compound	space group	functional	result
rhombohedral Li2TlInF6	R-3, no. 148	r²SCAN shifted to the HSE06 gap	direct absorption onset at α = 1 μm⁻¹ 6.11 eV; calculated excess of the optical onset over the energy gap 0.34 eV; direct absorption onset at α = 10 μm⁻¹ 6.19 eV; direct absorption coefficient at 589 nm 0.00 per μm; limiting efficiency of a 0.5-micrometre-thick solar cell based on the direct absorption spectrum 0.0 %
tetragonal Ca2Au2Pb	P4/mbm, no. 127	DFT (r2SCAN)	per-atom electron population of the occupied Au(5d) states 9.8; barycentre of the filled part of the Au 5d band referenced to the Fermi energy -4.69 eV; per-atom electron population of the occupied Pb(6s) states 1.8; barycentre of the filled part of the Pb 6s band referenced to the Fermi energy -8.52 eV; per-atom electron population of the occupied Pb(6p) states 3.4; barycentre of the filled part of the Pb 6p band referenced to the Fermi energy -2.05 eV